DFT results

CuIO6Pb [P312, No. 149]
functional: r2SCAN
density ρ: 6.63 g cm⁻³
formation energy with respect to competing phases: -20 meV/atom
atomization energy per atom: 3.44 eV atom⁻¹

H3IO2 [Cm, No. 8]
functional: r²SCAN+D4
density ρ: 3.00 g cm⁻³
formation energy with respect to competing phases: 58 meV/atom